Simulation summary

At the r²SCAN+rVV10 level, C20H26CdN4O12S2 (P-1) shows an electron DOS effective mass of 13 m_0, a Nc at 300 K of 1.2e+21 cm⁻³, an energy separation to the next conduction band of 0.52 eV, a valence-band hole effective mass of 20 m_0, a m*_DOS,h of 10 m_0 and an effective density of states for holes at T = 300 K of 8.4e+20 cm⁻³.

According to r²SCAN, Y2Ti2Ge2C (I4/mmm) has a calculated band-gap energy of 0.00 eV.

According to r²SCAN+U, DyCu3Mn4O12 (Im-3) has a mean Bader atomic volume of dysprosium of 12.1 Å^3, a mean Bader atomic volume of copper of 9.4 Å^3, a mean Bader atomic volume of manganese of 6.7 Å^3 and a mean Bader atomic volume of oxygen of 10.3 Å^3.

According to r²SCAN, Ta2SiH (I4/mcm) has an ε″ (interband, 3 eV) of 17 and an ε″ (interband, 5 eV) of 9.5.

At the r²SCAN level, AlIrO4 (Cmmm) shows an optical dielectric constant (real part, 633 nm) of 6.2 and an imaginary dielectric function ε2(633 nm) of 2.5.

At the r²SCAN+rVV10 level, Se2F (P1) shows a formation energy from the elements of -0.64 eV per atom.

According to r²SCAN + SOC, Tl2MgBrCl3 (Immm) has a SOC-induced valence-band spin splitting of 0.00 meV, an α (VB spin splitting) of 0.00 eV Å, a spin-splitting energy ΔE (CB) of 0.00 meV and a conduction band spin splitting parameter αc of 0.00 eV Å.

At the r²SCAN level, Sr2Pt4Zn5 (Fmmm) shows a product of resistivity and electron mean free path along the least favourable axis of 67.3 ×10⁻¹⁶ Ω m².

At the r²SCAN level, Zn4MnSe5 (Cm) shows a total magnetic moment per atom of 0.00 Bohr magnetons per atom.

At the r²SCAN level, Ag2NiGeS4 (P1) shows an elastic stiffness C24 of -1.5 GPa, an elastic stiffness C25 of -5.3 GPa, an elastic stiffness C26 of 2.0 GPa, an elastic stiffness C34 of -1.4 GPa, an elastic stiffness C35 of -4.2 GPa and an elastic stiffness C36 of 3.0 GPa.

According to r²SCAN, Ca2MnIr3Ge4 (P-4m2) has a highest spin moment in any atom-centred sphere of 3.60 Bohr magnetons.

At the r²SCAN+rVV10 level, K3NpZr2Te6 (P-1) shows a K 3p electron count per atom (filled states) of 6.0, a K 3p-band center vs. EF (occupied states) of -15.37 eV, a Np 6d electron count per atom (filled states) of 2.2, a Np 5f electron count per atom (filled states) of 4.2, a Np 5f-band center vs. EF (occupied states) of -1.39 eV and a Zr 4d electron count per atom (filled states) of 2.9.